r2SCAN predicts that Cs₂AgClF₈ (space group Immm) has a ρ of 4.24 g/cc, an energy above the lowest-energy combination of other phases of 11 meV/atom and an E_coh per atom of 2.78 eV/atom.

PBEsol gives Au₂Sb₄Te₃ (space group P3̄m1) a ρ of 8.82 g/cc and a N(E_F) of 0.46 per eV per atom.

r²SCAN+rVV10 gives Bi2O2(C4O4) (space group C2/m) a ρ of 6.11 g/cc, an energy above the lowest-energy combination of other phases of 322 meV/atom and an E_coh per atom of 5.27 eV/atom.

LDA predicts that BeVO₂(PO₄) (space group P1) has a ρ of 2.85 g/cc.

r2SCAN predicts that ScNiAl₂ (space group Cmcm) has a ρ of 4.15 g/cc, an energy above the lowest-energy combination of other phases of -51 meV/atom, an E_coh per atom of 4.65 eV/atom and a N(E_F) of 0.40 per eV per atom.

r²SCAN+rVV10 predicts that KAgTe (space group P4/nmm) has a ρ of 5.10 g/cc and an energy above the lowest-energy combination of other phases of 17 meV/atom.

r2SCAN predicts that La₃InAl₂H₁₈ (space group P3̄) has a ρ of 4.18 g/cc and an energy above the lowest-energy combination of other phases of 49 meV/atom.

r²SCAN+rVV10 predicts that Rb2ZnO2 (space group Cmcm) has a ρ of 4.27 g/cc and an E_coh per atom of 3.19 eV/atom.

r²SCAN+rVV10 gives CsBr₂F (space group P4/mmm) a ρ of 4.03 g/cc and an E_coh per atom of 2.67 eV/atom.

PBEsol gives Sr₂Mg₃PdZn₄ (space group Pmm2) a ρ of 4.67 g/cc and a N(E_F) of 0.57 per eV per atom.

r2SCAN predicts that LiNbTeS (space group R3m) has a ρ of 5.59 g/cc, an energy above the lowest-energy combination of other phases of 70 meV/atom and an E_coh per atom of 4.39 eV/atom.

PBEsol predicts that hafnium tin carbide MAX phase (space group P6₃/mmc) has a ρ of 11.95 g/cc and a N(E_F) of 0.39 per eV per atom. When Hf2SnC (P63/mmc) is measured, the density is 11.8 g/cm³ (theoretical density from lattice parameters).

r²SCAN+rVV10 gives cesium hexafluorobromate (space group R3̄) a ρ of 3.99 g/cc, an energy above the lowest-energy combination of other phases of -76 meV/atom and an E_coh per atom of 2.59 eV/atom.

r2SCAN predicts that Cs₄MoO₅ (space group I4) has a ρ of 5.04 g/cc, an energy above the lowest-energy combination of other phases of 21 meV/atom and an E_coh per atom of 4.22 eV/atom.

PBEsol gives Na₄AuHg (space group I422) a ρ of 5.13 g/cc and a N(E_F) of 0.39 per eV per atom.

r²SCAN+rVV10 gives BaAuP (space group P2₁3) a ρ of 7.94 g/cc, an energy above the lowest-energy combination of other phases of 59 meV/atom and an E_coh per atom of 4.18 eV/atom.

r2SCAN gives shandite-type Pd₃Pb₂S₂ a ρ of 9.09 g/cc, an energy above the lowest-energy combination of other phases of 9 meV/atom, an E_coh per atom of 3.89 eV/atom and a N(E_F) of 0.26 per eV per atom. As measured, Pd3Pb2S2 (laflammeite, monoclinic) has a density of 9.41 g/cm³ (natural mineral, calculated from X-ray cell).

r²SCAN+U gives Li₂UF₅ (space group Cmmm) a ρ of 6.84 g/cc.

r²SCAN+rVV10 gives InZrSe2 (space group R-3m) a ρ of 5.90 g/cc, an energy above the lowest-energy combination of other phases of 80 meV/atom, an E_coh per atom of 4.60 eV/atom and a N(E_F) of 0.53 per eV per atom.

r2SCAN predicts that chalcopyrite magnesium silicon nitride has a ρ of 3.16 g/cc, an energy above the lowest-energy combination of other phases of 33 meV/atom and an E_coh per atom of 5.33 eV/atom. In the lab, MgSiN2 (Pna21) shows a density of 3.12 g/cm³ (X-ray density, X-ray powder diffraction).

r2SCAN gives TlPO2F2 (space group I41) a ρ of 4.89 g/cc, an energy above the lowest-energy combination of other phases of 21 meV/atom and an E_coh per atom of 4.44 eV/atom.

r2SCAN predicts that MgTa2O6 (space group P42/mnm) has a ρ of 7.81 g/cc, an energy above the lowest-energy combination of other phases of 6 meV/atom and an E_coh per atom of 6.99 eV/atom.

r²SCAN+rVV10 gives B2O3 (space group C2) a ρ of 2.14 g/cc, an energy above the lowest-energy combination of other phases of 32 meV/atom and an E_coh per atom of 6.78 eV/atom. Experimentally, B2O3 (amorphous, glass) has a density of 1.83 g/cm³ (water-free reference density). Experimentally, B2O3 (phase not stated) has a cohesive energy of 6.467 eV per atom (heats of formation).

r²SCAN+D4 gives CdB₂₁N₂₁ (space group P6̄) a ρ of 2.07 g/cc and an energy above the lowest-energy combination of other phases of 40 meV/atom.